Computed values

According to ωB97X-D3(BJ), gaseous Co(acac)(CO)⁻ (doublet, anion of: (acetylacetonato)(carbonyl)cobalt) has a shortest Co-O distance (center to ligand) of 2.040 Å, a longest Co-O distance (center to ligand) of 2.166 Å, a Co-C distance (center to ligand) of 1.685 Å, a smallest C-Co-O angle of 125 degrees, a largest C-Co-O angle of 149 degrees and a O-Co-O angle of 86 degrees.